{"formula": "MgGa", "sg": "C2/m", "case": "+0.8% uniaxial strain along [001]", "xc": "LDA", "remark": "doubtful: the cells may differ in a second way, such as a distortion that only some of them made, so their differences needn't come from the stated change", "density of states within about 0.2 eV of the Fermi level [states/eV per atom]": 0.378, "mean Fermi velocity [10⁵ m/s]": 10.26}